Calculated properties

OFR2 run on RuPt [R3̄m] finished: mean density of states in a window of roughly ±0.2 eV centred on EF = 1.411 states/eV per atom, mean magnitude of the group velocity on the Fermi surface = 4.302 10⁵ m/s
r2SCAN run on Mg2ZrTi [P4mm], (110) surface, 4.2 Å film finished: mean density of states in a window of roughly ±0.2 eV centred on EF = 1.135 states/eV per atom
r2SCAN run on orthorhombic Cu2GeSe3 [Imm2], (010) surface, 5.8 Å film finished: mean density of states in a window of roughly ±0.2 eV centred on EF = 0.160 states/eV per atom
HSE06 run on Pd₄Au₃Al (100) surface [I4/mmm], film thickness 4.1 Å (remark: doubtful) finished: mean density of states in a window of roughly ±0.2 eV centred on EF = 0.170 states/eV per atom
r2SCAN run on Fe2Pd8Au, (001) film, about 12 Å thick (on the ordered crystal's own axes), with Pt for the outermost Pd finished: mean density of states in a window of roughly ±0.2 eV centred on EF = 0.629 states/eV per atom, spin polarization around the Fermi energy = -41.18 %, maximum atom-resolved spin moment = 3.622 μB
HSE06 run on CaIn₂Ir₄Sn₄, (001) thin film, about 14 Å thick, orientation given in the ordered crystal's axes, with silicon in place of the outermost tin finished: mean density of states in a window of roughly ±0.2 eV centred on EF = 0.306 states/eV per atom
r2SCAN run on W3Cr [Fm-3m], (110) surface, 4.4 Å film (remark: doubtful) finished: mean density of states in a window of roughly ±0.2 eV centred on EF = 0.937 states/eV per atom
r2SCAN run on BaLa₈Ir₄ (110) surface [C2/m], film thickness 4.1 Å finished: mean density of states in a window of roughly ±0.2 eV centred on EF = 0.772 states/eV per atom
LDA run on HfTaC₂ [P4/nmm] finished: mean density of states in a window of roughly ±0.2 eV centred on EF = 0.273 states/eV per atom
r2SCAN run on Ru₄FeIr₄ (110) surface [I4/mmm], film thickness 11.3 Å finished: mean density of states in a window of roughly ±0.2 eV centred on EF = 1.093 states/eV per atom, spin polarization around the Fermi energy = -1.84 %, maximum atom-resolved spin moment = 3.005 μB
r2SCAN run on IrRhAl₄ (010) surface [C2/m], film thickness 3.6 Å (remark: doubtful) finished: mean density of states in a window of roughly ±0.2 eV centred on EF = 0.337 states/eV per atom
PBEsol+SOC run on Ti₂Sn, (101̄0) thin film, around 8 Å in thickness finished: mean density of states in a window of roughly ±0.2 eV centred on EF = 1.233 states/eV per atom
PBEsol run on Au₂Al (010) surface [Cmc2₁], film thickness 17.7 Å finished: mean density of states in a window of roughly ±0.2 eV centred on EF = 0.289 states/eV per atom
r2SCAN run on ZrPdAg (112̄0) surface [P6₃/mmc], film thickness 7.1 Å (remark: doubtful) finished: mean density of states in a window of roughly ±0.2 eV centred on EF = 0.948 states/eV per atom
LDA run on Y2PTe [P63/mmc], (11-20) surface, 6.1 Å film finished: mean density of states in a window of roughly ±0.2 eV centred on EF = 0.680 states/eV per atom
HSE06 run on Mn₂AuC [R3̄m] finished: mean density of states in a window of roughly ±0.2 eV centred on EF = 0.308 states/eV per atom, spin polarization around the Fermi energy = -42.20 %, maximum atom-resolved spin moment = 2.991 μB
r2SCAN run on Pt2NiAgAl6 [P3m1], (11-20) surface, 8.4 Å film finished: mean density of states in a window of roughly ±0.2 eV centred on EF = 0.310 states/eV per atom
vdW-DF2 run on ordered IrIn₀.₂Ga₀.₈ (110) surface [P4/mmm], film thickness 4.2 Å finished: mean density of states in a window of roughly ±0.2 eV centred on EF = 0.820 states/eV per atom
PBEsol run on ordered PtGe₀.₅Sn₀.₅ (100) surface [Pmmn], film thickness 6.0 Å finished: mean density of states in a window of roughly ±0.2 eV centred on EF = 0.377 states/eV per atom
HSE06+D3(BJ) run on PtInF₆ [C2/m], free-standing 2D crystal, 1 monolayer (remark: doubtful: the average over energy may be far from the value at the Fermi level itself, and can even change the other way) finished: mean density of states in a window of roughly ±0.2 eV centred on EF = 0.550 states/eV per atom
r2SCAN run on Zr₅Rh₄Cu (110) surface [P4/mmm], film thickness 7.0 Å finished: mean density of states in a window of roughly ±0.2 eV centred on EF = 0.662 states/eV per atom
PBEsol run on MgZrSb [P4/nmm], (001) surface, 14.7 Å film finished: mean density of states in a window of roughly ±0.2 eV centred on EF = 0.319 states/eV per atom
r²SCAN+rVV10 run on Zr3Fe2Cu [P4/mmm], (110) surface, 8.8 Å film finished: mean density of states in a window of roughly ±0.2 eV centred on EF = 0.763 states/eV per atom
r²SCAN+SOC run on Ti₃Ir₂In₃ [P6̄2m] finished: mean density of states in a window of roughly ±0.2 eV centred on EF = 0.339 states/eV per atom